Calculations on KZr6Te2 [I4/mmm] with r2SCAN+rVV10 yield an elastic shear modulus of 31 GPa and a Young's modulus of 81 GPa.
With r2SCAN+rVV10, we obtain for HgZnTe2 [P-4m2] an elastic shear modulus of 18 GPa and a Young's modulus of 48 GPa.
With r2SCAN+rVV10, we obtain for Ca2Y2As2SeS [I4/mmm] an elastic shear modulus of 51 GPa and a Young's modulus of 122 GPa.
Calculations on CdAl4P4Se [R3m] with r2SCAN yield an elastic shear modulus of 41 GPa and a Young's modulus of 106 GPa.
Calculations on Y2WOs3Si4 (yttrium tungsten osmium silicide) [No. 21] with r2SCAN yield an elastic shear modulus of 78 GPa and a Young's modulus of 203 GPa.
With r2SCAN, we obtain for AlNbN2 [P63/mmc] an elastic shear modulus of 239 GPa and a Young's modulus of 570 GPa.
With r2SCAN+rVV10, we obtain for In17GdAs6Se36 [No. 1] an elastic shear modulus of 14 GPa and a Young's modulus of 37 GPa.
With r2SCAN, we obtain for NaLaO4 [No. 2] an elastic shear modulus of 38 GPa and a Young's modulus of 99 GPa.
With r2SCAN, we obtain for ZrSiO [No. 63] an elastic shear modulus of 38 GPa and a Young's modulus of 105 GPa.
With r2SCAN, we obtain for CaCdHfS4 [P4122] an elastic shear modulus of 24 GPa and a Young's modulus of 65 GPa.
With r2SCAN, we obtain for TaGe2 (tantalum germanide) [No. 62] an elastic shear modulus of 104 GPa and a Young's modulus of 254 GPa.
Calculations on Mo2SiSe2S4 [No. 14] with r2SCAN yield an elastic shear modulus of 15 GPa and a Young's modulus of 37 GPa.
Calculations on GdLi2SiN3 [No. 12] with r2SCAN yield an elastic shear modulus of 57 GPa and a Young's modulus of 141 GPa.
With r2SCAN, we obtain for KMn5Ge3 (potassium manganese germanide) [No. 129] an elastic shear modulus of 27 GPa and a Young's modulus of 60 GPa.
When HfN (Fm-3m) is measured, the shear modulus is 202 GPa (cubic) and the Young's modulus is 498 GPa (rock salt, orientation average from single-crystal elastic constants). Calculations on rock-salt HfN [Fm-3m] with r2SCAN+rVV10 yield an elastic shear modulus of 169 GPa and a Young's modulus of 425 GPa.
With r2SCAN, we obtain for Pb2GaHf4NaN2 [No. 194] an elastic shear modulus of 51 GPa and a Young's modulus of 130 GPa.
In experiments on MgSiO3 (Pnma), the shear modulus is 175 GPa (perovskite, 298 K). In experiments on MgSiO3 (phase not stated), the Young's modulus is 90 GPa (ceramic). Calculations on bridgmanite (MgSiO3) [Pnma] with r2SCAN yield an elastic shear modulus of 177 GPa and a Young's modulus of 432 GPa.
With PBEsol, we obtain for VSeS [No. 74] an elastic shear modulus of 39 GPa and a Young's modulus of 99 GPa.
Calculations on AlMg2Ca2LiN4 [No. 12] with r2SCAN yield an elastic shear modulus of 90 GPa and a Young's modulus of 214 GPa.
Calculations on Sr4CuSbTe3 [P63/mmc] with r2SCAN+rVV10 yield an elastic shear modulus of 28 GPa and a Young's modulus of 68 GPa.
With r2SCAN, we obtain for Co2SiP [P21/c] an elastic shear modulus of 135 GPa and a Young's modulus of 334 GPa.
Calculations on TaPd2 [I4/mmm] with r2SCAN yield an elastic shear modulus of 64 GPa and a Young's modulus of 176 GPa.
With r2SCAN, we obtain for Er4Mg3Si2 [Cmmm] an elastic shear modulus of 43 GPa and a Young's modulus of 104 GPa.
Calculations on Na2Ba4C12H7 [No. 164] with r2SCAN yield an elastic shear modulus of 55 GPa and a Young's modulus of 134 GPa.